Simulation summary

## orthorhombic rubidium zinc oxide (Rb₂ZnO₂) (Cmcm)
r2SCAN+rVV10 results
density: 4.27 g/cm³
cohesive energy: 3.19 eV/atom

## Hg3BClF3 (Cm)
r2SCAN+rVV10 results
density: 7.28 g/cm³
energy above competing phases: 66 meV/atom
cohesive energy: 3.19 eV/atom
states at Fermi level: 0.08 per eV per atom

## TaBeB (Pnma)
r²SCAN results
density: 10.98 g/cm³
energy above competing phases: 178 meV/atom
cohesive energy: 6.53 eV/atom
states at Fermi level: 0.09 per eV per atom

## alpha-SnO (P4/nmm)
r2SCAN+rVV10 results
density: 6.52 g/cm³
energy above competing phases: 39 meV/atom
cohesive energy: 4.58 eV/atom
experiment: density = 6.446 g/cm³ (tetragonal, 273 K), cohesive energy = 4.338 eV per atom (standard enthalpy of atomisation at 298 K)

## monoclinic lithium aluminum fluoride (LiAlF₄) (C2/m)
r²SCAN results
density: 1.88 g/cm³
energy above competing phases: 111 meV/atom
cohesive energy: 4.99 eV/atom

## trigonal Ta₃SiC₂S₄ (P3̄m1)
r2SCAN+rVV10 results
density: 7.69 g/cm³
energy above competing phases: 124 meV/atom
cohesive energy: 6.61 eV/atom
states at Fermi level: 0.26 per eV per atom

## orthorhombic titanium oxide (TiO₂) (Cmmm)
r²SCAN results
density: 4.05 g/cm³
cohesive energy: 6.74 eV/atom
experiment: TiO2 (rutile, P42/mnm): cohesive energy = 6.6 eV per atom; TiO2 (tetragonal 4/mmm): density = 4250 kg/m³ (single crystal)

## orthorhombic cesium lead fluoride (Cs₂PbF₄) (Pbcn)
r²SCAN results
density: 5.28 g/cm³
cohesive energy: 3.85 eV/atom

## laurionite-type Pb(OH)I
r²SCAN results
density: 6.59 g/cm³
energy above competing phases: -33 meV/atom
cohesive energy: 3.36 eV/atom
experiment: density = 6.827 g/cm³ (iodolaurionite, single crystal, 288 K, specific gravity)

## KOCN (R3m)
r²SCAN results
density: 1.70 g/cm³
energy above competing phases: 11 meV/atom
cohesive energy: 5.10 eV/atom

## hexagonal yttrium aluminum silicide (Y₃Al₂Si₄) (P6̄m2)
r²SCAN results
density: 4.03 g/cm³
energy above competing phases: 46 meV/atom
cohesive energy: 4.86 eV/atom
states at Fermi level: 0.44 per eV per atom

## CsCl-type LaTl (Pm-3m)
r²SCAN results
density: 9.06 g/cm³
energy above competing phases: -22 meV/atom
cohesive energy: 3.54 eV/atom
states at Fermi level: 0.72 per eV per atom